Relaxed structures from a DFT study of an adlayer of OH on Al-terminated NiAl(100)

They can include metastable forms and reference structures, such as a clean host or a free molecule. Learned potentials proposed many of the starting structures, and made any amorphous part.

A slab (Al48H18Ni36O18), relaxed in rev-vdW-DF2 with the first 48 atoms held:
120
Lattice="10.3862 0 0 -3.9947 9.5872 0 0 0 25" pbc="T T F"
Al 1.997 0.4 6
Al 5.992 1.198 6
Al -0.399 1.997 6
Al 3.595 2.796 6
Al 7.59 3.595 6
Al 1.198 4.394 6
Al 5.193 5.193 6
Al -1.198 5.992 6
Al 2.796 6.791 6
Al 6.791 7.59 6
Al 0.399 8.389 6
Al 4.394 9.188 6
Ni 0 0 7.44
Ni 3.995 0.799 7.44
Ni 7.989 1.598 7.44
Ni 1.598 2.397 7.44
Ni 5.593 3.196 7.44
Ni -0.799 3.995 7.44
Ni 3.196 4.794 7.44
Ni 7.19 5.593 7.44
Ni 0.799 6.392 7.44
Ni 4.794 7.19 7.44
Ni -1.598 7.989 7.44
Ni 2.397 8.788 7.44
Al 1.997 0.4 8.881
Al 5.992 1.198 8.881
Al -0.399 1.997 8.881
Al 3.595 2.796 8.881
Al 7.59 3.595 8.881
Al 1.198 4.394 8.881
Al 5.193 5.193 8.881
Al -1.198 5.992 8.881
Al 2.796 6.791 8.881
Al 6.791 7.59 8.881
Al 0.399 8.389 8.881
Al 4.394 9.188 8.881
Ni 0 0 10.321
Ni 3.995 0.799 10.321
Ni 7.989 1.598 10.321
Ni 1.598 2.397 10.321
Ni 5.593 3.196 10.321
Ni -0.799 3.995 10.321
Ni 3.196 4.794 10.321
Ni 7.19 5.593 10.321
Ni 0.799 6.392 10.321
Ni 4.794 7.19 10.321
Ni -1.598 7.989 10.321
Ni 2.397 8.788 10.321
Al 6.006 1.172 11.735
Al -0.352 1.989 11.692
Al 1.211 4.394 11.707
Al 2.77 6.775 11.711
Al 4.45 9.132 11.749
Al 2.035 0.421 11.759
Al 3.601 2.796 11.759
Al 7.589 3.624 11.776
Al 5.187 5.189 11.765
Al -1.266 6.036 11.795
Al 6.716 7.616 11.838
Al 0.352 8.415 11.754
Ni 0.747 6.436 12.94
Ni 8.057 1.545 12.982
Ni 4.04 0.787 13.099
Ni 5.597 3.129 13.066
Ni -0.758 3.968 13.092
Ni 2.439 8.775 13.082
Ni 1.641 2.467 13.152
Ni 3.14 4.777 13.194
Ni 7.146 5.664 13.207
Ni 0.177 0.138 13.265
Ni 4.526 7.043 13.267
Ni -1.748 8.095 13.253
Al -0.467 2.094 14.476
Al 4.511 9.162 14.53
Al 1.068 4.537 14.555
Al 5.22 4.955 14.633
Al 0.51 8.3 14.656
Al 3.817 2.586 14.798
Al 6.582 1.756 14.879
Al 8.23 4.435 14.912
O 0.914 6.367 15.047
Al 2.786 6.82 15.05
Al 6.88 7.188 15.131
Al 1.941 0.336 15.158
O 5.573 8.363 15.823
O 7.623 0.553 15.889
O 2.501 1.944 15.889
O 7.219 3.209 15.861
O 4.307 3.939 15.917
O 5.098 1.54 15.969
O 1.937 8.267 15.973
O -0.532 9.091 15.955
O 5.983 5.83 16.055
H 4.065 0.25 16.246
H 1.88 2.695 16.18
H 2.487 9.065 16.179
H 8.4 1.111 16.281
O -0.754 2.005 16.273
O 1.145 4.06 16.35
H 3.764 4.579 16.451
H 0.561 6.502 16.52
H 5.928 8.944 16.536
H -0.448 4.375 16.644
O -1.343 4.854 16.575
H -0.071 1.449 16.723
H 5.158 2.148 16.733
H 7.701 3.032 16.692
O 3.26 6.093 16.69
H 5.293 6.13 16.687
O -2.465 7.344 16.71
H 1.746 4.678 16.819
O 1.047 0.162 16.918
H -2.574 8.321 17.014
H 2.952 6.651 17.423
H 1.636 0.645 17.524
O 0.286 6.738 17.508
H 0.534 7.689 17.536
Al -1.492 6.247 17.654
O -1.777 6.092 19.33
H 7.732 6.048 19.727

A slab (Al48H18Ni36O18), relaxed in rev-vdW-DF2 with the first 48 atoms held:
120
Lattice="10.3862 0 0 -3.9947 9.5872 0 0 0 25" pbc="T T F"
Al 1.997 0.4 6
Al 5.992 1.198 6
Al -0.399 1.997 6
Al 3.595 2.796 6
Al 7.59 3.595 6
Al 1.198 4.394 6
Al 5.193 5.193 6
Al -1.198 5.992 6
Al 2.796 6.791 6
Al 6.791 7.59 6
Al 0.399 8.389 6
Al 4.394 9.188 6
Ni 0 0 7.44
Ni 3.995 0.799 7.44
Ni 7.989 1.598 7.44
Ni 1.598 2.397 7.44
Ni 5.593 3.196 7.44
Ni -0.799 3.995 7.44
Ni 3.196 4.794 7.44
Ni 7.19 5.593 7.44
Ni 0.799 6.392 7.44
Ni 4.794 7.19 7.44
Ni -1.598 7.989 7.44
Ni 2.397 8.788 7.44
Al 1.997 0.4 8.881
Al 5.992 1.198 8.881
Al -0.399 1.997 8.881
Al 3.595 2.796 8.881
Al 7.59 3.595 8.881
Al 1.198 4.394 8.881
Al 5.193 5.193 8.881
Al -1.198 5.992 8.881
Al 2.796 6.791 8.881
Al 6.791 7.59 8.881
Al 0.399 8.389 8.881
Al 4.394 9.188 8.881
Ni 0 0 10.321
Ni 3.995 0.799 10.321
Ni 7.989 1.598 10.321
Ni 1.598 2.397 10.321
Ni 5.593 3.196 10.321
Ni -0.799 3.995 10.321
Ni 3.196 4.794 10.321
Ni 7.19 5.593 10.321
Ni 0.799 6.392 10.321
Ni 4.794 7.19 10.321
Ni -1.598 7.989 10.321
Ni 2.397 8.788 10.321
Al -0.398 2.035 11.698
Al 3.623 2.761 11.695
Al 1.209 4.388 11.716
Al -1.231 5.966 11.707
Al 2.808 6.772 11.745
Al 4.38 9.182 11.74
Al 1.973 0.41 11.767
Al 5.985 1.135 11.797
Al 7.573 3.637 11.794
Al 5.268 5.182 11.765
Al 6.743 7.623 11.799
Al 0.412 8.434 11.785
Ni 3.299 4.737 12.944
Ni 10.288 0.133 13.046
Ni 0.697 6.375 13.027
Ni -1.542 7.934 13.007
Ni 8.004 1.688 13.142
Ni 2.494 8.684 13.103
Ni 1.636 2.423 13.227
Ni 5.631 3.021 13.25
Ni -0.763 3.979 13.168
Ni 3.829 0.864 13.253
Ni 7.161 5.743 13.297
Ni 4.738 7.119 13.267
Al 3.585 2.988 14.534
Al -0.33 1.96 14.624
Al 1.169 4.342 14.587
Al -1.253 5.995 14.563
Al 4.535 9.156 14.589
Al 5.48 4.928 14.774
Al 5.955 1.082 14.871
O 1.704 6.085 14.939
Al -0.204 8.581 14.91
Al 7.866 3.681 14.971
O 1.565 8.832 15.057
Al 3.458 6.545 15.249
O -2.346 8.787 15.316
Al 6.686 7.461 15.402
Al 2.247 0.972 15.486
H 1.073 6.464 15.628
O 3.714 4.675 15.707
O 7.446 0.448 15.793
O -0.324 7.028 15.893
H 2.064 8.392 15.853
O 5.337 6.342 16.047
O 8.796 2.451 16.063
O 6.398 3.956 16.078
O -1.633 4.941 16.053
O 5.591 8.787 16.102
H 8.01 1.19 16.155
O 0.67 1.446 16.245
O 3.101 2.422 16.248
H -2.177 8.49 16.269
H 5.993 3.107 16.436
O 0.78 4.072 16.412
H -0.732 4.661 16.395
H 6.073 9.573 16.449
O -0.565 9.514 16.538
O 5.459 1.65 16.677
H 3.928 2.162 16.734
H 0.806 2.347 16.653
H 3.771 4.447 16.659
H -0.885 7.115 16.701
O 2.917 7.434 16.722
H 4.214 0.404 16.882
H 9.162 2.829 16.882
H 1.402 4.502 17.023
H 5.552 6.16 16.988
O -2.819 7.086 17.006
H -2.529 6.152 17.06
H 3.607 8.004 17.106
H 6.101 1.241 17.284

A slab (Al48H18Ni36O18), relaxed in rev-vdW-DF2 with the first 48 atoms held:
120
Lattice="10.3862 0 0 -3.9947 9.5872 0 0 0 25" pbc="T T F"
Al 1.997 0.4 6
Al 5.992 1.198 6
Al -0.399 1.997 6
Al 3.595 2.796 6
Al 7.59 3.595 6
Al 1.198 4.394 6
Al 5.193 5.193 6
Al -1.198 5.992 6
Al 2.796 6.791 6
Al 6.791 7.59 6
Al 0.399 8.389 6
Al 4.394 9.188 6
Ni 0 0 7.44
Ni 3.995 0.799 7.44
Ni 7.989 1.598 7.44
Ni 1.598 2.397 7.44
Ni 5.593 3.196 7.44
Ni -0.799 3.995 7.44
Ni 3.196 4.794 7.44
Ni 7.19 5.593 7.44
Ni 0.799 6.392 7.44
Ni 4.794 7.19 7.44
Ni -1.598 7.989 7.44
Ni 2.397 8.788 7.44
Al 1.997 0.4 8.881
Al 5.992 1.198 8.881
Al -0.399 1.997 8.881
Al 3.595 2.796 8.881
Al 7.59 3.595 8.881
Al 1.198 4.394 8.881
Al 5.193 5.193 8.881
Al -1.198 5.992 8.881
Al 2.796 6.791 8.881
Al 6.791 7.59 8.881
Al 0.399 8.389 8.881
Al 4.394 9.188 8.881
Ni 0 0 10.321
Ni 3.995 0.799 10.321
Ni 7.989 1.598 10.321
Ni 1.598 2.397 10.321
Ni 5.593 3.196 10.321
Ni -0.799 3.995 10.321
Ni 3.196 4.794 10.321
Ni 7.19 5.593 10.321
Ni 0.799 6.392 10.321
Ni 4.794 7.19 10.321
Ni -1.598 7.989 10.321
Ni 2.397 8.788 10.321
Al -0.422 2.092 11.735
Al 3.61 2.744 11.698
Al -1.207 6.016 11.725
Al 4.398 9.142 11.72
Al 1.949 0.417 11.758
Al 5.958 1.104 11.768
Al 7.602 3.632 11.797
Al 1.172 4.418 11.756
Al 5.308 5.169 11.792
Al 2.83 6.757 11.751
Al 6.775 7.611 11.815
Al 0.406 8.44 11.765
Ni 3.312 4.705 12.937
Ni 0.75 6.47 13.03
Ni -1.533 7.999 13.028
Ni 10.278 0.162 13.055
Ni 7.954 1.554 13.06
Ni 2.506 8.668 13.107
Ni 3.776 0.814 13.248
Ni 1.596 2.46 13.19
Ni 5.622 2.926 13.249
Ni 4.809 7.105 13.269
Ni -0.835 4.3 13.415
Ni 7.33 5.764 13.379
Al 3.613 2.916 14.537
Al -0.388 2.052 14.598
Al 7.614 3.446 14.604
Al 1.195 4.348 14.631
Al 4.514 9.18 14.599
Al 5.46 4.918 14.703
Al 5.958 1.099 14.935
O 1.713 6.105 14.866
Al -0.179 8.536 14.923
O 1.582 8.862 15.063
Al 3.453 6.529 15.214
Al 6.599 7.469 15.175
Al 2.174 0.9 15.414
O -2.361 8.672 15.409
Al -1.431 5.7 15.454
H 1.108 6.465 15.588
O 3.762 4.596 15.662
O 7.489 0.474 15.849
O 8.722 2.608 15.894
H 2.084 8.392 15.853
O 6.513 4.089 16.049
O 5.224 6.382 16.001
O -0.227 7.013 16.026
O 5.596 8.733 16.106
H 8.023 1.26 16.166
O 0.559 1.37 16.184
O 2.994 2.345 16.167
O 1.193 3.988 16.429
H -2.203 8.481 16.366
H 6.062 9.557 16.392
H 2.332 3.025 16.518
H 6.085 3.254 16.454
O 7.625 6.544 16.509
O -0.548 9.537 16.511
O 5.494 1.776 16.63
H 8.959 3.336 16.578
H 3.821 4.385 16.621
H 0.657 2.212 16.694
O 2.89 7.444 16.682
H 4.117 0.622 16.796
H 7.131 5.736 16.774
H 0.434 4.358 16.956
H 5.25 6.281 16.975
H -0.298 7.261 16.969
H 3.564 8.044 17.049
O -1.105 4.714 17.073
H 6.118 1.351 17.245
H -1.564 5.072 17.849
